| Formula | Space group | System | Method | Remark | Initial-state shift in Si 2p core-electron binding energy (ΔCEBE) from its perfect-crystal value, for a single atom 3.5 Å from the defect center [eV] | Initial-state shift in O 1s core-electron binding energy (ΔCEBE) from its perfect-crystal value, for a single atom 3.5 Å from the defect center [eV] | Initial-state O 1s ΔBE referenced to the defect-free host (1 atom, distance to defect center 3.8 Å, algebraic minimum over 2 nonequivalent sites at that distance) [eV] | Initial-state O 1s core-level binding energy shift relative to the pristine crystal for an atom 3.8 Å from the defect center (higher value of 2 inequivalent site types at that distance) [eV] | Initial-state shift in Si 2p core-electron binding energy (ΔCEBE) from its perfect-crystal value, for a single atom 3.8 Å from the defect center [eV] | Initial-state shift in Si 2p core-electron binding energy (ΔCEBE) from its perfect-crystal value, for a single atom 3.9 Å from the defect center [eV] |
|---|---|---|---|---|---|---|---|---|---|---|
| alpha-quartz SiO2 | P3221 | Hf on Si's site next to S on O's site, charge 0 | r2SCAN | such values missed their lab check | -0.22 | -0.01 | -0.15 | -0.04 | -0.01 | -0.16 |